Calculated properties

We ran GGA-PBE on Al2SnO5 [P-1] and found that its lattice constant a is 5.830 Å, its lattice constant b is 7.566 Å, its lattice constant c is 8.487 Å, its density is 4.770 g/cm³, its mean distance to the nearest neighbour is 1.902 Å and its shortest distance from O to its first shell of neighbours is 1.871 Å.
When NaAgHgO2 [I4mm] (at 5 GPa) is calculated with GGA-PBEsol, the lattice constant a is 3.290 Å, the lattice constant c is 13.21 Å, the density is 8.438 g/cm³, the mean distance to the nearest neighbour is 2.126 Å and the change in volume is -6.339 %.
When Ni6Ge2P [P-62m] is calculated with GGA-PBEsol, the lattice constant a is 6.099 Å, the lattice constant c is 3.173 Å, the density is 8.581 g/cm³, the mean distance to the nearest neighbour is 2.280 Å, the shortest distance from P to its first shell of neighbours is 2.209 Å and the longest distance from P to its first shell of neighbours is 2.346 Å.
We ran GGA-PBEsol on GaPd5As [P4/mmm] (uniaxial strain ε = -1% along [110]) and found that its lattice constant a is 3.916 Å, its lattice constant c is 6.869 Å, its density is 10.67 g/cm³, its mean distance to the nearest neighbour is 2.553 Å, its shortest distance from Ga to its first shell of neighbours is 2.739 Å and its longest distance from Ga to its first shell of neighbours is 2.785 Å. When unstrained GaPd5As (tetragonal, P4/mmm) is measured, a = 3.949, c = 6.876 Å.
When NbTaHfN3 [Imm2] (P = 16 GPa) is calculated with GGA-PBEsol, the lattice constant a is 3.061 Å, the lattice constant b is 4.339 Å, the lattice constant c is 9.318 Å, the density is 13.27 g/cm³, the mean distance to the nearest neighbour is 2.155 Å and the shortest distance from Hf to its first shell of neighbours is 2.144 Å.
We ran GGA-PBE on ZnPdW6 [P4/mmm] (uniaxial strain ε = -1.6% along [110]) and found that its lattice constant a is 3.980 Å, its lattice constant c is 7.881 Å, its density is 16.96 g/cm³, its mean distance to the nearest neighbour is 2.792 Å, its shortest distance from Zn to its first shell of neighbours is 2.788 Å and its longest distance from Zn to its first shell of neighbours is 2.826 Å.
When SnTiS2Se2 [P3m1] (-3% biaxial strain parallel to (0001)) is calculated with PBE+D3(BJ), the lattice constant a is 3.498 Å, the lattice constant c is 11.96 Å, the density is 5.093 g/cm³, the mean distance to the nearest neighbour is 2.522 Å, the shortest distance from S to its first shell of neighbours is 2.414 Å and the longest distance from S to its first shell of neighbours is 2.541 Å.
When PbSiSe3 [R3m] (-0.8% biaxial strain parallel to (0001)) is calculated with rev-vdW-DF2, the lattice constant a is 3.634 Å, the lattice constant c is 32.92 Å, the density is 6.249 g/cm³, the mean distance to the nearest neighbour is 2.626 Å, the shortest distance from Se to its first shell of neighbours is 2.525 Å and the longest distance from Se to its first shell of neighbours is 2.769 Å.
We ran GGA-PBE on YSc2N3 [C2/m] (C2/m order with 50% unlike pairs) and found that its lattice constant a is 17.06 Å, its lattice constant b is 3.286 Å, its lattice constant c is 5.706 Å, its density is 4.865 g/cm³, its mean distance to the nearest neighbour is 2.273 Å and its β of the conventional cell is 109.5 °.
We ran GGA-PBEsol on ordered In0.5Ga0.5N [P-4m2] and found that its lattice constant a is 3.337 Å, its lattice constant c is 4.782 Å, its density is 6.629 g/cm³, its mean distance to the nearest neighbour is 2.014 Å, its shortest distance from N to its first shell of neighbours is 1.973 Å and its longest distance from N to its first shell of neighbours is 2.139 Å.
We ran GGA-PBEsol on NbTaN [Cm] (+0.8% biaxial strain parallel to (001)) and found that its lattice constant a is 5.303 Å, its lattice constant b is 9.187 Å, its lattice constant c is 4.899 Å, its density is 12.02 g/cm³, its mean distance to the nearest neighbour is 2.145 Å and its shortest distance from Ta to its first shell of neighbours is 2.136 Å.
We ran GGA-PBE on CoFe2MnB2 [Cm] (-1.6% biaxial strain parallel to (001)) and found that its lattice constant a is 6.951 Å, its lattice constant b is 4.113 Å, its lattice constant c is 5.030 Å, its density is 7.898 g/cm³, its mean distance to the nearest neighbour is 2.113 Å and its shortest distance from B to its first shell of neighbours is 2.056 Å.
When Li7Co3Mn2O12 [C2/m] is calculated with PBE+U, the lattice constant a is 4.941 Å, the lattice constant b is 8.559 Å, the lattice constant c is 9.624 Å and the β of the conventional cell is 99.90 °.
When FeKSe2 [C2/c] is calculated with GGA-PBEsol, the lattice constant a is 7.119 Å, the lattice constant b is 11.53 Å, the lattice constant c is 5.424 Å, the density is 4.091 g/cm³, the mean distance to the nearest neighbour is 2.566 Å and the β of the conventional cell is 112.7 °.
We ran GGA-PBE on CsCrP2Se7 [C2] and found that its lattice constant a is 9.227 Å, its lattice constant b is 10.30 Å, its lattice constant c is 7.448 Å, its density is 3.794 g/cm³, its mean distance to the nearest neighbour is 2.396 Å and its β of the conventional cell is 98.41 °.
We ran GGA-PBE on Ti2CN [Pmm2] and found that its lattice constant a is 2.689 Å, its lattice constant b is 2.978 Å, its lattice constant c is 5.154 Å, its density is 4.898 g/cm³, its mean distance to the nearest neighbour is 2.179 Å and its shortest distance from N to its first shell of neighbours is 2.176 Å.
When Al3NiRu [I4mm] (P = 5 GPa) is calculated with GGA-PBE, the lattice constant a is 3.058 Å, the lattice constant c is 13.89 Å, the density is 6.155 g/cm³, the mean distance to the nearest neighbour is 2.512 Å, the shortest distance from Ni to its first shell of neighbours is 2.472 Å and the longest distance from Ni to its first shell of neighbours is 3.058 Å.
We ran GGA-PBEsol on Al4O5 [Cmcm] (P = 7.5 GPa) and found that its lattice constant a is 2.965 Å, its lattice constant b is 9.931 Å, its lattice constant c is 11.94 Å, its density is 3.550 g/cm³, its mean distance to the nearest neighbour is 1.807 Å and its shortest distance from Al to its first shell of neighbours is 1.747 Å.
We ran GGA-PBEsol on ordered PtGe0.5Si0.5 [P2_1/m] (+1.5% biaxial strain parallel to (010)) and found that its lattice constant a is 5.745 Å, its lattice constant b is 3.577 Å, its lattice constant c is 6.141 Å, its density is 12.92 g/cm³, its mean distance to the nearest neighbour is 2.454 Å and its shortest distance from Si to its first shell of neighbours is 2.421 Å.
We ran GGA-PBE on Cr7W6 [R-3m] and found that its lattice constant a is 4.821 Å, its lattice constant c is 26.64 Å, its density is 13.63 g/cm³, its mean distance to the nearest neighbour is 2.530 Å, its shortest distance from Cr to its first shell of neighbours is 2.393 Å and its longest distance from Cr to its first shell of neighbours is 2.869 Å.
When PdAg4Cd2Zn [R-3m] is calculated with GGA-PBE, the lattice constant a is 4.638 Å, the lattice constant c is 22.99 Å, the density is 9.633 g/cm³ and the mean distance to the nearest neighbour is 2.806 Å.
When Al2ScYO6 [P2_1/c] (P = 7.5 GPa) is calculated with GGA-PBEsol, the lattice constant a is 5.144 Å, the lattice constant b is 5.154 Å, the lattice constant c is 9.513 Å, the density is 4.368 g/cm³, the mean distance to the nearest neighbour is 1.831 Å and the shortest distance from O to its first shell of neighbours is 1.746 Å.
When ordered In0.5Ga0.5Se [R3m] is calculated with PBE+D3(BJ), the lattice constant a is 3.896 Å, the lattice constant c is 24.38 Å, the density is 5.323 g/cm³, the mean distance to the nearest neighbour is 2.571 Å, the shortest distance from In to its first shell of neighbours is 2.623 Å and the longest distance from In to its first shell of neighbours is 2.632 Å.
When ordered GaP0.875As0.125 [F-43m] is calculated with GGA-PBE, the lattice constant a is 11.06 Å, the density is 4.166 g/cm³, the mean distance to the nearest neighbour is 2.388 Å, the shortest distance from Ga to its first shell of neighbours is 2.381 Å and the longest distance from Ga to its first shell of neighbours is 2.443 Å.